{"formula": "platinum palladium silicide (PtPdSi)", "sg": "P4/nmm", "case": "In(Si) defect, 1 out of 8", "xc": "MS-B86bl", "density of states within about 0.4 eV of the Fermi energy [states/eV per atom]": 0.148}
{"formula": "palladium bismuth arsenide (PdBiAs)", "sg": "P213", "case": "(001)-oriented surface, 6.3 Å thin film", "xc": "r2SCAN meta-GGA", "calculated band gap [eV]": 0.00}
{"formula": "Al2AuPdCa2Ge2", "sg": "Pm", "xc": "DFT (PBEsol)", "atomic volume [A^3/atom]": 20.9}
{"formula": "AgSn4", "sg": "C2/m", "xc": "DFT-LDA", "density of states within about 0.4 eV of the Fermi energy [states/eV per atom]": 0.423}
{"formula": "nickel monosilicide (NiSi)", "sg": "Pmmn", "xc": "HSE06 hybrid DFT", "density of states within about 0.4 eV of the Fermi energy [states/eV per atom]": 0.205}
{"formula": "SrBaSbI", "sg": "R3m", "case": "Sn(Sb) defect, 1 out of 7", "xc": "DFT (PBEsol)", "remark": "doubtful", "calculated widest band gap in the vicinity of the Fermi level [eV]": 0.452}
{"formula": "barium lanthanum sulfide (Ba5La3S8)", "sg": "R-3m", "xc": "HSE06 hybrid DFT", "density of states within about 0.4 eV of the Fermi energy [states/eV per atom]": 0.283}
{"formula": "SnGe4Si", "sg": "I-4m2", "xc": "PET-OMat-S (machine-learned potential)", "lowest zone-center optical phonon frequency (negative if imaginary) [1/cm]": 56.02}